DFT-r2SCAN predicts that an H atom (neighbours Ga at 1.72 Å (which has 4 O), Zn at 1.74 Å (3 O); nearest O at 2.48 and 2.61 Å) at an O vacancy holding one H (charge 0; as H on metal; the missing O was bonded to 2 Ga and 1 Zn; nearest metals Ga at 1.7 Å, Zn at 2.0 Å, Ga at 2.3 Å, Zn at 3.0 Å and Zn at 3.4 Å) in InGaZnO₄ in a low-density amorphous state at 5.24 g/cm³ (remark: a learned potential made the glass; it may ionize in a larger cell; this form is never the stable one in HSE06) has a l = 0 component of the spin population in the atom's PAW augmentation sphere of 0.003 electrons.